Calculated properties

With r2SCAN+rVV10, we obtain for the antipolar Pbca phase of Hf0.5Zr0.5O2 with Y substituted on 6.25% of the cation sites and 1.56% of the O sites vacant for charge compensation (epitaxially strained to the (111) plane of the polar phase at +2% biaxial strain, in its own lowest-energy orientation, single Hf15Zr15Y2O63 SQS) a mean net Bader charge of Y of 2.25 e, a mean net Bader charge of Hf of 2.73 e, a mean net Bader charge of Zr of 2.69 e and a mean net Bader charge of O of -1.36 e.